| formula | space group | system | functional | remark | formation energy E_f [eV] |
|---|---|---|---|---|---|
| Ga4AsSb3 | P-4m2 | neutral As interstitial, 32-atom cell, from the pure elements | BEEF-vdW | doubtful: it includes the strain energy of another functional's geometry | 2.98 |
| Y4ScP5 | I4/m | neutral Li_i defect, 30-atom host supercell, chemical potentials taken from the elemental phases | vdW-DF2 | doubtful: it includes the strain energy of another functional's geometry | 0.78 |
| ScAg3Al2 | P63/mmc | neutral Al_Sc defect, 36-atom host supercell, chemical potentials taken from the elemental phases | PET-OMAD-S (machine-learned potential) | - | 1.63 |
| Mo2S2SeTe | P3m1 | neutral Se_Mo defect (next to 3 S and 3 Te), 24-atom host supercell, chemical potentials taken from the elemental phases | r²SCAN+D3(BJ) | - | 4.86 |
| Ba4CaAl5Sn | P-6m2 | neutral Ba_i defect, 33-atom host supercell, chemical potentials taken from the elemental phases | BEEF-vdW | doubtful: it includes the strain energy of another functional's geometry | 2.34 |
| Ga8Al3 | C2/m | neutral Al vacancy (next to 1 Al and 11 Ga), 44-atom cell, Ga-rich | DFT (r2SCAN) | doubtful | 0.21 |
| HgZn3S3Te | Cm | neutral V_Hg defect, 32-atom host supercell, chemical potentials taken from the elemental phases | DFT-PBEsol | doubtful | 0.28 |
| HfMnIr2Co2Al2 | P-4m2 | neutral Co_Hf defect, 32-atom host supercell, chemical potentials taken from the elemental phases | DFT (r2SCAN) | - | 2.18 |
| Au12Ag3Cu | P4/mmm | neutral Ag_i defect, 32-atom host supercell, chemical potentials taken from the elemental phases | r²SCAN+SOC | doubtful: it includes the strain energy of another functional's geometry | 2.93 |
| Pt7Cu5 | Pmm2 | neutral V_Pt defect (site 5 of 5), 36-atom cell, Cu-rich growth conditions | DFT (LDA) | doubtful: it includes the strain energy of another functional's geometry | 2.02 |
| HfTi2SiO8 | P2/m | neutral Si_Ti defect, 48-atom host supercell, chemical potentials taken from the elemental phases | DFT-PBEsol | - | 1.61 |
| PdAu3Cu2In3 | P-62m | neutral Cu_i defect, 27-atom host supercell, chemical potentials taken from the elemental phases | WC | doubtful: it includes the strain energy of another functional's geometry | 0.31 |
| Hf2ZrPd9 | P4/mmm | neutral Zr_Hf defect, 24-atom host supercell, chemical potentials taken from the elemental phases | PET-OMat-S (machine-learned potential) | - | 0.22 |
| Pb5HgTe6 | C2/m | neutral V_Te defect (site 1 of 2), 36-atom host supercell, chemical potentials taken from the elemental phases | mBEEF | doubtful: it includes the strain energy of another functional's geometry | 0.40 |
| La2IrPt3Ga4 | P-4m2 | neutral La vacancy, 30-atom cell, from the pure elements | r²SCAN+rVV10 | - | 4.71 |
| InGaSSe | R3m | neutral In_Se defect (next to 3 In), 32-atom host supercell, chemical potentials taken from the elemental phases | HSE06+D3(BJ) | doubtful: it includes the strain energy of another functional's geometry | 2.96 |